r²SCAN gives a neutral Ir-site vacancy (next to 4 Ir and 8 Nb) in intermetallic Nb4Ir3Rh (Pmmm) (32-atom supercell) a mean outward relaxation of the nearest neighbours around the defect of -0.015 Å and a max. displacement of host atoms of 0.074 Å.

r²SCAN predicts that ordered CaAl1.5Ga0.5B2O7 (R3) has a mass density of 2.598 g/cm^3, an average distance from each atom to its closest neighbor of 1.537 Å, a unit cell dimension a of 4.843 Å, a unit cell dimension c of 47.02 Å, a mean Al–neighbor distance (4 nearest neighbors) of 1.754 Å and a mean Ga–neighbor distance (4 nearest neighbors) of 1.837 Å.

HSEsol predicts that the (11-20) surface of potassium lithium lutetium antimonide (KLi2LuSb2) (P-3m1) (6.9 Å thick layer) has a calculated Eg of 1.50 eV.

DFT-LDA predicts that a neutral Ge vacancy (site 1 of 3) in SnGe5Te6 (Pm) (24-atom cell) has a calculated largest eigenvalue gap in the neighborhood of the Fermi level of 0.259 eV and a calculated ε(lowest unoccupied) − ε(highest occupied) of 0.000 eV.

r²SCAN+rVV10+SOC predicts that the (100) surface of Ba2MgS2I2 (I4/mmm) (9.9 Å thick layer) has an ionization potential (IP) of 5.25 eV.

HSE gives Hg3Zn2Te5 (Imm2) a calculated Eg of 0.66 eV.

HSE gives an Ag-on-Ru substitution in calcium ruthenium rhodium carbide (CaRuRhC2) (I-4m2) (1 out of 5) an average DOS within approximately ±0.4 eV of the Fermi level of 0.208 states/eV per atom.

r²SCAN predicts that a neutral Si-site vacancy (next to 4 Si) in ordered Sn0.5Ge0.125Si0.375 (R3m) (relative to the pure elements, supercell of 32 atoms) has a formation energy E_f of 1.89 eV.

HSE predicts that intermetallic Ta3W4Mo2 (P-3m1) has an average DOS within approximately ±0.2 eV of the Fermi level of 0.349 states/eV per atom.

r²SCAN gives beta-MoB2 (R-3m) a unit cell dimension a of 3.013 Å and a unit cell dimension c of 20.88 Å. In experiments on MoB2 (R-3m), a = 3.015, c = 20.971 Å.

HSE gives a P-on-Se substitution (next to 3 Cu and 1 Ge) in orthorhombic Cu2GeSe3 (1 out of 15) a ΔE_sub of 1.18 eV.

SevenNet-0 (machine-learned potential) gives intermetallic CoPdNi2 (P-6m2) an elastic constant C44 of 48.40 GPa, a νH of 0.358, an isotropic aggregate VP of 5.356 km s⁻¹, an isotropic aggregate VS of 2.518 km s⁻¹ and an elastic-constant Debye temperature TD of 366.8 K.

HSE06+D3(BJ) predicts that a neutral Se-site vacancy (next to 2 Al and 1 As) in AlAsSe3 (C2/m) (30-atom supercell) has a calculated largest eigenvalue gap in the neighborhood of the Fermi level of 1.255 eV and a calculated ε(lowest unoccupied) − ε(highest occupied) of 0.480 eV.

r²SCAN gives Hf substituting for Ca in orthorhombic CaZrO3 (Pnma) (1 in 8) (remark: doubtful) a ΔE_sub of 3.68 eV.

HSE gives a Mg-on-Al substitution (site 2 of 4) in ordered In0.2Al0.8P0.2As0.8 (Imm2) (1 out of 20) a calculated largest eigenvalue gap in the neighborhood of the Fermi level of 1.972 eV and a calculated ε(lowest unoccupied) − ε(highest occupied) of 0.000 eV.

GGA-PBEsol gives intermetallic Rh4Ni (I4/m) a frequency of the lowest Γ-point optical mode (negative values denote imaginary frequencies) of 162.7 cm-1.

GGA-PBEsol predicts that intermetallic Fe5Ga3 (Cmmm) has a bulk modulus B0 of 170 GPa.

HSE gives the (100) surface of intermetallic FePdNi (I4mm) (5.2 Å thick layer) a calculated Eg of 0.00 eV.

r²SCAN predicts that Mo4CdGeC2 (Amm2) has an average DOS within approximately ±0.4 eV of the Fermi level of 0.499 states/eV per atom.

HLE16 gives arsenopyrite-type FeAsSe a calculated smallest valence-to-conduction band gap at the same k-point of 0.441 eV. In experiments on FeAsSe (P21/c), the band gap is 0.6 eV (arsenopyrite type, ceramic, thermal gap, from resistivity at 600-900 K, resistivity vs temperature).

r²SCAN gives a neutral O-site vacancy (site 3 of 3) in hafnium vanadium oxide (Hf3VO8) (C2/m) (36-atom supercell) a mean outward relaxation of the nearest neighbours around the defect of 0.260 Å and a max. displacement of host atoms of 0.360 Å.

HSE predicts that the (11-20) surface of intermetallic PdNiAuIn2 (P3m1) (6.6 Å thick layer) has an E_vac − EF of 4.42 eV.

SG4 gives a neutral Sb-on-Rh antisite defect in lanthanum iridium rhodium antimonide (LaIrRhSb2) (P4/nmm) (30-atom supercell) an average DOS within approximately ±0.4 eV of the Fermi level of 0.500 states/eV per atom.

HSE predicts that the (11-20) surface of MnFePdNi (P3m1) (3.8 Å film) has an E_vac − EF of 3.93 eV.